Computed values

At the HSE06+BSE level, BaZrO3 in I4/mcm shows a refractive index at 589 nm with excitons of 2.237.
At the HSE06+BSE level, hexagonal O3Pm2 shows a refractive index at 589 nm with excitons of 2.263.
According to HSE06+BSE, Sr2Sc2O5 in P4/mmm (on the lattice of Sr2Lu2O5) has a refractive index at 589 nm with excitons of 2.084.
According to HSE06+BSE, Al2BaGa2O7 in P6_3/m (at 4.5 GPa) has a refractive index at 589 nm with excitons of 1.820.
According to HSE06+BSE, ordered Mg0.75Zn0.25O in Cmmm has a refractive index at 589 nm with excitons of 1.854.
At the HSE06+BSE level, GaYN2 in P-3m1 shows a refractive index at 589 nm with excitons of 2.787.
According to HSE06+BSE, BaO3Si in P2_12_12_1 (at 6 GPa) has a refractive index at 589 nm with excitons of 1.813. As measured, BaO3Si (P212121) at ambient pressure has a refractive index of 1.67.
According to HSE06+BSE, La2Zr2O7 in C2/m (+1.5% biaxial strain in the (001) plane) has a refractive index at 589 nm with excitons of 1.989.
According to HSE06+BSE, B2O7SiZn2 in P-42_1m has a refractive index at 589 nm with excitons of 1.891.
According to HSE06+BSE, ordered K0.5Na0.5Sr0.5Ca0.5I3 in R3 (+2% uniaxial strain along [11-20]) has a refractive index at 589 nm with excitons of 2.065.
At the HSE06+BSE level, HI2Lu in P6_3/mmc shows a refractive index at 589 nm with excitons of 2.646.
At the G0W0+BSE level, GeIn2O6Zn in R3 (-0.8% uniaxial strain along [0001]) shows a refractive index at 589 nm with excitons of 2.105.
At the HSE06+BSE level, GeMgO6Sc2 in P-6m2 shows a refractive index at 589 nm with excitons of 2.086.
According to HSE06+BSE, kyanite (Al2O5Si) (-1.2% biaxial strain in the (100) plane) has a refractive index at 589 nm with excitons of 1.749. As measured, unstrained Al2O5Si (kyanite, P-1) has a refractive index of 1.72 (at 589 nm).
According to HSE06+BSE, BrO4Sc3 in P4/mmm has a refractive index at 589 nm with excitons of 2.227.
At the G0W0+BSE level, BaCaO4Sn in Cmc2_1 (on the lattice of BaSrSnO4) shows a refractive index at 589 nm with excitons of 1.970.
At the HSE06+BSE level, ilmenite-type ZnSiO3 in R-3 (+3.6% uniaxial strain along [0001]) shows a refractive index at 589 nm with excitons of 1.932. Experiment gives unstrained ZnSiO3 (amorphous) a refractive index of 1.65 (at 589 nm).
At the HSE06+BSE level, Ca2CdO3 in C2/c shows a refractive index at 589 nm with excitons of 2.127.
According to HSE06+BSE, Ga2MgO4 in Cmce has a refractive index at 589 nm with excitons of 1.923. Experimentally, Ga2MgO4 (spinel, Fd-3m) has a refractive index of 1.869 (single crystal, at 800 nm, ellipsometry).
At the HSE06+BSE level, γ-MgH2 in Pbcn (-0.8% uniaxial strain along [010]) shows a refractive index at 589 nm with excitons of 2.195. In experiments on unstrained MgH2 (P42/mnm), the refractive index is 1.96 (at 589 nm, greatest principal value).
According to HSE06+BSE, Xe in Fm-3m (at 4.5 GPa) has a refractive index at 589 nm with excitons of 1.916. In experiments on Xe (solid, Fm-3m) at ambient pressure, the refractive index is 1.485 (at 589 nm, 80 K).
At the HSE06+BSE level, Br3CsYb in Pm-3m shows a refractive index at 589 nm with excitons of 1.943.
According to G0W0+BSE, Al2GeMgO6 in P-3m1 (-0.8% biaxial strain in the (0001) plane) has a refractive index at 589 nm with excitons of 1.696.
According to HSE06+BSE, I2MgO2Sr2 in C2/m (-1% biaxial strain in the (001) plane) has a refractive index at 589 nm with excitons of 2.196.
According to HSE06+BSE, Ba3MgO9Ta2 in P-3m1 (at 6 GPa) has a refractive index at 589 nm with excitons of 2.196.
At the HSE06+BSE level, La2LuO9Y3 in P3m1 (+1.6% biaxial strain in the (10-10) plane, other dimensions held) shows a refractive index at 589 nm with excitons of 2.141.
According to HSE06+BSE, Zn2HfSiO6 in R3 has a refractive index at 589 nm with excitons of 1.991.
According to HSE06+BSE, GaN in R3m (on the lattice of AlN) has a refractive index at 589 nm with excitons of 2.306. Measurements on unstrained GaN (wurtzite, P63mc) find a refractive index of 2.5.
At the G0W0+BSE level, AgCl6Cs2Sb double perovskite shows a refractive index at 589 nm with excitons of 2.247.
At the G0W0+BSE level, HfN8Si5 in I-4 (+3% biaxial strain in the (001) plane) shows a refractive index at 589 nm with excitons of 2.305.
At the HSE06+BSE level, O4SiZn2 phase II shows a refractive index at 589 nm with excitons of 1.794. Experimentally, O4SiZn2 (willemite) has a refractive index of 1.691 (natural mineral).
According to HSE06+BSE, Al2MgSe4 in Aem2 has a refractive index at 589 nm with excitons of 2.573.